## CuAg4Al4 (I4/mmm)
BEEF-vdW results
remark: doubtful: it includes the strain energy of another functional's geometry
mixing enthalpy with respect to I4/mmm Cu$_{5}$Al$_{4}$ and I4/mmm Ag$_{5}$Al$_{4}$: 38.00 meV per atom

## Cu$_{3}$Ag$_{2}$Al$_{4}$ (Imm2)
BEEF-vdW results
remark: doubtful: it includes the strain energy of another functional's geometry
mixing enthalpy with respect to I4/mmm Cu$_{5}$Al$_{4}$ and I4/mmm Ag$_{5}$Al$_{4}$: 48.28 meV per atom